DFT results

[DD-PBE0] an interstitial O2 molecule in amorphous In-Zn oxide (In:Zn = 1:3), at a site beside a void where it rests at charge 0 as a triplet O2 molecule, with O bonded to no metal, and O bonded to Zn at 2.27 Å (remark: a learned potential made the glass; not checked against measurements, and a related check on crystals missed; one site in one model; includes a lasting rearrangement of the glass): transition level below conduction band (0/-2) = 0.89 eV, transition level below conduction band (-1/-2) = 0.52 eV
[ωB97M-V/SMD//B3LYP-D4] aqueous Si–O hydrolysis (cluster: Si(OH)3-OSiH3, model for: SiO2, reagent: H2O, assisting species: H3PO4), 3 further explicit waters, etchant at 1 mol/L, associative path (remark: this method missed its lab check): electronic energy of the reactant complex relative to the separated reactants = -46.4 kJ/mol, electronic energy of the first transition state relative to the separated reactants (Si-O forms) = -11.5 kJ/mol, electronic energy of the first intermediate relative to the separated reactants (adduct) = -14.5 kJ/mol, electronic energy of the second transition state relative to the separated reactants (H transfer) = 3.6 kJ/mol, electronic energy of the second intermediate relative to the separated reactants (adduct) = 0.7 kJ/mol, electronic energy of the third transition state relative to the separated reactants (H transfer) = 8.9 kJ/mol
[rev-vdW-DF2//r²SCAN+rVV10] EtI adsorbed on hydroxylated monoclinic HfO2(-111), with 2.3 terminal OH and 2.3 bridging OH per nm², coverage 0.76 per nm², intact (remark: not checked against measurements): adsorption energy (negative if bound) = -0.70 eV
[PBE0-D3(BJ)//ωB97X-D3(BJ)] gaseous HfCl(NMe2)3, name: chlorotris(dimethylamido)hafnium (remark: not checked against measurements; the ion is at best metastable; a dipole-bound anion wouldn't show in this basis): adiabatic electron affinity = -0.40 eV
[ωB97M-V/SMD//B3LYP-D4] aqueous cleavage of the Si-O bond of Si(OSiH3)2(CH3)-OSiH3 (a cluster model of a low-k organosilicate) by water (helped by F⁻), 3 further explicit waters, etchant at 1 mol/L, an alternative to the lowest path found, direct path with no adduct (remark: this method missed its lab check): Gibbs energy barrier at 25 °C (largest rise from the reactants or any minimum reached first) = 109.9 kJ/mol
[ωB97M-V//ωB97X-D3(BJ)] gas-phase dissociative ionization e⁻ + SnH2(OMe) → SnH2⁺ (as loosely held pieces) + OCH3 + 2 e⁻ (remark: not checked against measurements): thermochemical threshold energy at 0 K = 9.84 eV
[ωB97M-V//ωB97X-D3(BJ)] gas-phase dissociative ionization e⁻ + Sn(SMe)4 → Sn(SMe)3 + SMe⁺ + 2 e⁻ (remark: not checked against measurements): thermochemical threshold energy at 0 K = 12.01 eV
[r²SCAN] amorphous InGaZnO_x (In/Ga/Zn molar ratio 1/1/2), O atom (neighbours Ga at 1.81 Å (which has 4 O), Ga at 1.86 Å (3 O), In at 2.25 Å (6 O); 2.69 Å from the defect) at an O vacancy (charge +1; the missing O was bonded to 1 In, 1 Ga and 2 Zn; nearest metals Ga at 1.7 Å, Zn at 2.2 Å, In at 2.4 Å, Zn at 2.9 Å and Ga at 3.2 Å) (remark: not checked against measurements; a learned potential made the glass; this form is never the stable one in HSE06): isotropic ¹⁷O hyperfine coupling = -45.4 MHz, principal ¹⁷O hyperfine value (smallest in size) = -32.8 MHz, principal ¹⁷O hyperfine value (middle in size) = -33.3 MHz, principal ¹⁷O hyperfine value (largest in size) = -70.1 MHz
[r²SCAN+rVV10 on r²SCAN geometries] CdTe (F-43m, cubic), decohesion between adjacent (110) planes, cut between atomic planes 2.32 Å apart, with Cd and Te outermost on both sides (remark: not checked against measurements): relaxed work of separation (both faces together, in the 1×1 cell) = 0.737 J/m², rigid work of separation (both faces together, unrelaxed) = 1.227 J/m², peak traction (in rigid separation, estimated at r2SCAN's peak opening) = 7.29 GPa
[RPBE on r²SCAN+rVV10 geometries] (001)-oriented SrRuO3/P4mm-BaTiO3/SrRuO3 heterostructure with RuO2-terminated electrodes under short-circuit boundary conditions, 17 cation planes thick, ending in BaO, cubic perovskite SrRuO3 strained to fit the film, abrupt single-domain model, with Pb in place of all the outermost cations at its top interface (remark: not checked against measurements): energy difference between the polarities (polarized up minus down) = 0.04 J/m²
[RPBE on rescaled PBEsol geometries] Ni (Fm-3m), solute Ag on the (111) surface, unreconstructed, with the A step (close-packed, with a square microfacet), on the vicinal (557) surface with terraces 12.0 Å wide, one Ag per 7.3 Å of step, with Ag in place of a top-layer Ni atom in the terrace's middle: magnetic moment of Ag = 0.0 μB
[optB88-vdW//rev-vdW-DF2] Mo3Al8 (C2/m): formation energy = -0.33 eV/atom
[CCSD(T)//ωB97X-D3(BJ)] gaseous Si(tBu)Cl2, name: (tert-butyl)dichlorosilicon: adiabatic electron affinity = 2.29 eV
[transition-state theory on rev-vdW-DF2//r²SCAN+rVV10] amorphous Al2O3 with 7.2×10¹⁴ OH/cm², reaction O-H* + MoCl5 → O-MoCl4* + HCl at a full inhibitor layer of butanoic acid (bound by nPrCOOH + OH* → C4H7O2* + H2O; 4.5 per nm²), less one molecule per cell,, 1.11 nm² cell, gas at 10 Pa (remark: not checked against measurements; an unconfirmed saddle; one patch of a glass that a learned potential made; the reference layer relaxed to a lower form; the slab has a lower form; with estimated vibrations): Arrhenius activation energy of the reaction from the adsorbed state (400 °C) = 1.94 eV, log10 of the rate constant of the reaction from the adsorbed state in s⁻¹ (400 °C) = -1.3, log10 of the reaction probability per collision (400 °C) = -9.5
[r²SCAN+rVV10] perovskite superlattice with SrTiO3 and LaAlO3 layered parallel to the (111) plane, 3 and 1 cation planes in turn, stress-free, space group P1, pseudocubic axes a ≤ b ≤ c (remark: not checked against measurements): lattice constant a = 3.862 Å, lattice constant b = 3.865 Å, lattice constant c = 3.872 Å, volume per formula unit = 57.80 Å³, mean bond angle at the anions that join octahedra = 171.4 degrees, largest deviation of a cell angle from 90° = 0.1 degrees
[scalar-relativistic CCSD(T)] an isolated pair of neutral Kr and Rb atoms, lowest electronic state found, spin-unrestricted (remark: unlike r2SCAN's): net number of unpaired spins (1.2 Å apart) = 1, net number of unpaired spins (1.3 Å apart) = 1
[GGA-PBEsol] (Mg, Si)-codoped w-Al0.75Sc0.25N with Mg on 2.08% and Si on 2.08% of cation sites, stress-free, one quasi-random Al34Sc12SiMgN48 cell (remark: not checked against measurements): lattice constant a = 3.225 Å, lattice constant c = 5.001 Å
[CCSD(T)//PBE0-D3(BJ)] gas-phase reaction Mg(Me-amd)2 + H2O → Mg(OH)(Me-amd) + HMe-amd, Me-amd: N,N'-dimethylacetamidinato (remark: not checked against measurements; the saddle lies below the separated products; the reactants first form a complex; the barrier from the reactants' complex may be much higher): activation enthalpy at 298 K (one step, from separated reactants) = -42.7 kJ/mol
[r²SCAN on HSE06 geometries] alpha-quartz SiO2 (P3221), Mg on Si's site next to a vacancy of O, charge +1, spin 1/2, about C1 symmetry, nucleus: Si with 4 O at 1.58 to 1.81 Å, part of the defect, 5.81 Å from the atom with the most spin (remark: HSE06, which gave the structure, may spread the hole too far): net spin on the atom (in its Voronoi cell) = 0.000 electrons
[r²SCAN+rVV10] single copper adatom on Mo(110) whose surface layer is a quarter Ti (remark: this method missed its lab check on metal adatoms; the added element's arrangement is assumed): adsorption energy from the free atom (negative if bound) = -3.828 eV
[r²SCAN] wurtzite Al0.75Sc0.25N with Mg on 4.17% of the cation sites and O on 4.17% of the anion sites, stress-free, one quasi-random Al34Sc12Mg2N46O2 cell (remark: not checked against measurements): lattice constant a = 3.230 Å, lattice constant c = 5.018 Å
[ωB97M-V//ωB97X-D3(BJ)] gaseous WS⁻, quartet, anion of: tungsten monosulfide (remark: a ground state's spin is unsure): electronic energy of the sextet relative to the quartet = 0.25 eV
[optB88-vdW//rev-vdW-DF2] breakup of surface-bound SiHBr into surface-bound SiBr and H fragments on (021)-oriented, Si-terminated C49 TiSi2 (crystal axes chosen so that a < c < b) (remark: not checked against measurements): reaction energy (each species adsorbed separately) = -0.37 eV
[harmonic transition-state theory on r²SCAN+rVV10//rev-vdW-DF2] the reaction CH3CH(C)OH* → CH3CHC* + OH* on Co(0001) (remark: the same calculation in rev-vdW-DF2 missed its lab check on barriers): log10 of the forward rate constant in s⁻¹ (200 °C) = 7.8, log10 of the forward rate constant in s⁻¹ (300 °C) = 8.8, log10 of the forward rate constant in s⁻¹ (400 °C) = 9.5, log10 of the backward rate constant in s⁻¹ (300 °C, per site at unit coverages) = -1.3
[r²SCAN] Ti2Sn3 (Cmce, orthorhombic), r2SCAN structure, axes a < c < b: ballistic conductance per area (across the (001) plane) = 0.259 ×10¹⁵ S/m², ballistic conductance per area (across the (100) plane) = 0.221 ×10¹⁵ S/m², ballistic conductance per area (across the (010) plane) = 0.162 ×10¹⁵ S/m², ballistic conductance per area (across the (110) plane) = 0.217 ×10¹⁵ S/m², ballistic conductance per area (across the (101) plane) = 0.241 ×10¹⁵ S/m², ballistic conductance per area (across the (011) plane) = 0.256 ×10¹⁵ S/m²
[ωB97M-V//ωB97X-D3(BJ)] gas-phase dissociation TiEtCl3⁺ → TiCl3 + C2H5⁺ (remark: not checked against measurements; unsure, as CCSD(T) disagrees): dissociation energy at 0 K = 0.66 eV
[scalar-relativistic CCSD(T)] boron–neon neutral-atom pair in isolation, lowest electronic state found, spin-unrestricted (remark: unlike r2SCAN's): net number of unpaired spins (0.15 Å apart) = 1
[GGA-PBEsol] bare Si(100), with buckled dimers (p(2×2)), band of the Si-Cl stretch of Cl bonded to Si (mixed with the motion of the slab's own bonds; one mode per cell) at the reacting site after the step MoO2Cl2 → MoO2Cl* + Cl*, 1.2 nm² cell (remark: the product may have lower forms): harmonic wavenumber = 523 cm-1
[r²SCAN+rVV10] N dangling bond (back-bonded to two Ga and one Al) near the Al2O3/Al0.25Ga0.75N(0001) interface, 1.1 Å into the Al0.25Ga0.75N from interface 2, the N face, (000-1), of Al0.25Ga0.75N against Al2O3, total charge 0, reaction: N-H + H′2 → N-H′ + HH′ (remark: one path at one site in one model; not checked against measurements): energy of the initial state relative to the neutral passivated site alone and H2 in the gas = 1.32 eV, energy of the transition state relative to the neutral passivated site alone and H2 in the gas = 3.91 eV, energy of the final state relative to the neutral passivated site alone and H2 in the gas = 1.32 eV
[r²SCAN+rVV10] a-Si3N4 (NH2 areal density = 4.3 nm⁻², NH areal density = 4.3 nm⁻²), etch step (*N)2SiF2 + H2O(g) → (*N)SiF2(OH) + *NH (H2O breaking the Si-N back bond; once the site has reacted with 1 HF), at the Si that starts bonded to F at 1.59, F at 1.61, N at 1.73 and N at 1.75 Å, whose 1.73 Å bond breaks, 1.16 nm² cell (remark: one patch of a glass that a learned potential made; one site of one small amorphous model; the surface is metastable, as it has a lower form): zero-point correction to the activation barrier (from the adsorbed state) = -0.09 eV, zero-point correction to the transition-state energy (relative to the separated reactants) = 0.00 eV, zero-point correction to the adsorption energy before reaction = 0.09 eV
[HSE06-D3(BJ)//r²SCAN+rVV10] GaF3(01-12) at its fivefold site, reaction Ga(CH3)3* → Ga vacancy + Ga(CH3)3(g) at a top Ga atom (originally bonded to 5 F), 2.01 nm² cell (remark: not checked against measurements; a state may be metastable): desorption energy of the etch product = 1.84 eV
[a collision-limit estimate on ωB97M(2)//PBE0-D3(BJ)] gas-phase reaction [La(OSiMe3)3]2 → 2 La(OSiMe3)3 (remark: not checked against measurements): log10 of an upper bound on the high-pressure rate constant in s⁻¹ (200 °C) = -7.3, log10 of an upper bound on the high-pressure rate constant in s⁻¹ (300 °C) = -2.2, log10 of an upper bound on the high-pressure rate constant in s⁻¹ (400 °C) = 1.3